Simulation summary

* MgZrPd in P-62m, #189: r2SCAN mean Bader charge (Mg) 1.48 e, mean Bader charge (Zr) 1.34 e, mean Bader charge (Pd) -2.82 e
* Mg2Ag9Ga in P4/mmm, #123: r2SCAN mean Bader charge (Mg) 1.57 e, mean Bader charge (Ag) -0.38 e, mean Bader charge (Ga) 0.24 e
* Tl2Ba2AgO6 in C2/m: r2SCAN mean Bader charge (Tl) 1.34 e, mean Bader charge (Ag) 0.98 e, mean Bader charge (Ba) 1.59 e, mean Bader charge (O) -1.14 e
* Zr4W2C3P3 in C2/c, #15: r2SCAN mean Bader charge (Zr) 1.81 e, mean Bader charge (W) 1.25 e, mean Bader charge (C) -1.91 e, mean Bader charge (P) -1.34 e